Simulation summary

r²SCAN predicts that Hf3Os4Sn [P4/mmm] has a compression modulus of 238 GPa.
r²SCAN gives the rhombohedral HgCd₃Ta₄O₁₄ (11-20) surface [#166] a valence band maximum below the vacuum level of 6.48 eV.
r²SCAN predicts that CaHfO3 [R3c] has an average volume per atom of 13.0 Å^3/atom.
r²SCAN gives tetragonal Hf₂Hg [#139] a total magnetic moment per atom of 0.00 Bohr magnetons per atom.
r2SCAN+U gives tetragonal Mg₁₃Ni₄TcO₁₈ [#129] an average volume per atom of 9.3 Å^3/atom.
RPBE predicts that the tetragonal Ni₂Cu₂Zn₃Sn (100) surface [#115] has a RPBE adsorption energy of H of -0.21 eV.
r²SCAN gives rhombohedral Y₄Rh₃Pt₉ [#166] a formation enthalpy of -0.92 eV atom⁻¹.
r2SCAN+rVV10 predicts that tetragonal Cs₂Mg₂₄Te₂₅ [#119] has a crystallographic density Dx of 3.87 g/cc, an energy relative to competing phases of 28 meV/atom and a cohesion energy of 3.15 eV atom⁻¹.
r²SCAN gives orthorhombic Pt₂SbTe [#59] a total magnetic moment per atom of 0.00 Bohr magnetons per atom.
HSE06 gives LiGdHg7Zn7Se8S8 [Cm] a calculated band gap of 1.33 eV.
r2SCAN+rVV10 predicts that trigonal BaSn₂TeSe₂ [#164] has a compression modulus of 47 GPa.
PBEsol gives the monoclinic Pt₂SnSi (011) surface [#11] a work function φ of 4.57 eV.
DD-r2SCANH with spin-orbit coupling predicts that orthorhombic LiGeB₆ [#64] has a calculated band gap of 2.75 eV.
r2SCAN+rVV10 gives tetragonal TiNF [#123] (face: (0 0 1)) an A({001})/A_total from the Wulff construction of 40 %.
r2SCAN+U ΔSCF, scaled to measurement gives tetragonal Ba₂SrH₄Cl₂ [#139] a predicted lowest Ce³⁺ 4f → 5d excitation energy of 2.16 eV.
r²SCAN gives the (110) surface of Y2Ge5 [Pmmn] a γ_surf of 0.88 J/m².
r²SCAN gives trigonal Ti₂ReNi₂Ga [#164] a formation enthalpy of -0.51 eV atom⁻¹.
r²SCAN gives cubic CsHf₂V₃O₁₂ [#198] a formation enthalpy of -2.99 eV atom⁻¹.
HSE06 predicts that CsCuHfTeS2 [Cmcm] has a calculated band gap of 0.47 eV.
r²SCAN gives tetragonal BaSr₂AgCdS₃F₃ [#115] a formation enthalpy of -2.55 eV atom⁻¹.
r²SCAN predicts that orthorhombic PdIn₃ [#63] has an elastic shear modulus of 25 GPa and a Young's modulus of elasticity of 67 GPa.
r²SCAN predicts that interstitial H in MnCo2Si3 [Cmmm] has an E_bind (single H interstitial) of -1.59 eV, a relaxation volume Ω_rel of an interstitial hydrogen atom of 4.3 Å³ and a ΔM_tot of the cell on adding one H atom of 0.72 μ_B.
r²SCAN gives half-Heusler ZrRuTe an energy relative to competing phases of -53 meV/atom.
r²SCAN predicts that CoAlO3 [R3c] has a crystallographic density Dx of 5.24 g/cc, an energy relative to competing phases of 12 meV/atom and a cohesion energy of 5.67 eV atom⁻¹.